1. SnLiAs (R-3m, rhombohedral), neutral Sn vacancy, 24-atom cell, from the pure elements: WC (remark: doubtful: it includes the strain energy of another functional's geometry) defect formation energy 1.6 eV
2. IrGeP (Pmn21, orthorhombic), neutral Ge-on-Ir antisite, 24-atom cell, from the pure elements: r2SCAN+SOC (remark: doubtful: it includes the strain energy of another functional's geometry) defect formation energy 3.9 eV
3. KCaBr3 (R-3), neutral Br-on-Ca antisite, 30-atom cell, from the pure elements: DFT-PBEsol defect formation energy 7.9 eV
4. BiAuSr (P63/mmc, hexagonal), neutral Sr vacancy, 24-atom cell, from the pure elements: TPSS (remark: doubtful: it includes the strain energy of another functional's geometry) defect formation energy 3.2 eV
5. Co13Ni3 (Amm2), neutral Ni vacancy (next to 10 Co and 2 Ni), 32-atom cell, Ni-rich: PET-OMat-S (machine-learned potential) defect formation energy 1.8 eV
6. CoSO4 (Pnma), neutral S vacancy, 48-atom cell, from the pure elements: DFT (r2SCAN) (remark: not the ground state) defect formation energy 8.4 eV
7. SnGe5Te6 (Pm, monoclinic), neutral native Te interstitial, 24-atom cell, from the pure elements: DFT-PBEsol defect formation energy 2.3 eV
8. Y3O4Cl (Cmcm), neutral O vacancy (site 1 of 3), 32-atom cell, from the pure elements: DFT (r2SCAN) defect formation energy 7.0 eV
9. ZnCd4S4Se (Cm, monoclinic), neutral Cd vacancy (site 3 of 4), 30-atom cell, from the pure elements: DFT (r2SCAN) (remark: doubtful) defect formation energy 4.4 eV
10. TaZr3C2N2 (R-3m, rhombohedral), neutral N-on-C antisite, 32-atom cell, from the pure elements: PET-MAD-S 1.6 (machine-learned potential) defect formation energy -1.3 eV
11. CaScCuSe3 (P21/m), neutral Sc vacancy, 24-atom cell, from the pure elements: hybrid DFT (HSE06) (remark: doubtful: it includes the strain energy of another functional's geometry) defect formation energy 7.7 eV
12. WMo2VSe8 (Pmm2), neutral Se vacancy (next to 2 Mo and 1 V), 24-atom cell, from the pure elements: r2SCAN+rVV10 (remark: doubtful: it includes the strain energy of another functional's geometry) defect formation energy 2.9 eV
13. Cr5MnSi2 (P-4m2), neutral Mn vacancy, 32-atom cell, from the pure elements: PET-OMat-S (machine-learned potential) defect formation energy 2.5 eV
14. PdSrF6 (R-3, rhombohedral), neutral native Pd interstitial, 32-atom cell, from the pure elements: DFT (r2SCAN) defect formation energy 1.2 eV
15. RbCrCl3 (P-1), neutral Cl interstitial, 30-atom cell, from the pure elements: WC (remark: not the ground state; doubtful: it includes the strain energy of another functional's geometry) defect formation energy -1.3 eV
16. Sn2CdPbSe4 (P2/m, monoclinic), neutral Cd-on-Sn antisite (site 2 of 2), 32-atom cell, from the pure elements: WC (remark: doubtful: it includes the strain energy of another functional's geometry) defect formation energy 0.0 eV
17. Sc3RhGa2 (P4/mmm), neutral Sc-on-Ga antisite, 24-atom cell, from the pure elements: SOGGA (remark: doubtful: it includes the strain energy of another functional's geometry) defect formation energy 1.8 eV
18. Ni4Cu3Al (Pmm2), neutral Ni-on-Cu antisite (site 2 of 3), 32-atom cell, from the pure elements: DFT (r2SCAN) defect formation energy -0.2 eV
19. Ca2Rh3Zn (R-3m), neutral Rh-on-Zn antisite, 24-atom cell, from the pure elements: r2SCAN+D3(BJ)-ATM defect formation energy 0.1 eV
20. GaZn3ScO6 (R3m, rhombohedral), neutral O vacancy (site 3 of 6), 33-atom cell, from the pure elements: r2SCAN+rVV10 defect formation energy 4.7 eV
21. ZnSn3Cd2O6 (Cm, monoclinic), neutral Cd vacancy (4-fold site), 24-atom cell, from the pure elements: mBEEF (remark: doubtful: it includes the strain energy of another functional's geometry) defect formation energy 1.9 eV
22. MoNb11 (C2/m, monoclinic), neutral Nb vacancy (site 2 of 5), 36-atom cell, Mo-rich: DFT (r2SCAN) defect formation energy 3.1 eV
23. Cd2Zn2S3Te (Pm), neutral Zn-on-Cd antisite (next to 3 S and 1 Te), 32-atom cell, from the pure elements: DFT-PBEsol defect formation energy -0.3 eV
24. Pt3HfS2Se6 (Cm, monoclinic), neutral native Hf interstitial, 24-atom cell, from the pure elements: DFT (LDA) (remark: doubtful: it includes the strain energy of another functional's geometry) defect formation energy -2.1 eV
25. SnTi2Sr3O9 (P-3m1, trigonal), neutral Sr vacancy (site 1 of 2), 30-atom cell, from the pure elements: DFT-PBEsol defect formation energy 9.0 eV
26. CaCs2Se2 (C2/c, monoclinic), neutral Cs vacancy, 30-atom cell, from the pure elements: MACE-MPA-0 (machine-learned potential) defect formation energy 1.4 eV
27. LuAlSi (Cmcm), neutral Lu-on-Al antisite, 36-atom cell, from the pure elements: DFT (r2SCAN) defect formation energy 0.9 eV
28. AlYGe (I4/mmm, tetragonal), neutral Ge-on-Al antisite, 30-atom cell, from the pure elements: hybrid DFT (HSE06) (remark: doubtful: it includes the strain energy of another functional's geometry) defect formation energy 0.6 eV
29. K3NaZn2Sn2 (Pm), neutral K vacancy (site 2 of 3), 32-atom cell, from the pure elements: DFT-PBEsol defect formation energy 1.3 eV
30. CuAu (Pmma, orthorhombic), neutral Au vacancy, 32-atom cell, Cu-rich: DFT-PBEsol defect formation energy 1.2 eV
31. HfZrNi4 (F-43m), neutral Zr vacancy, 24-atom cell, from the pure elements: DFT (r2SCAN) defect formation energy 0.8 eV
32. Zr3TiN4 (Cmmm), neutral N vacancy (next to 1 Ti and 5 Zr), 32-atom cell, from the pure elements: DFT (LDA) (remark: doubtful: it includes the strain energy of another functional's geometry) defect formation energy 4.0 eV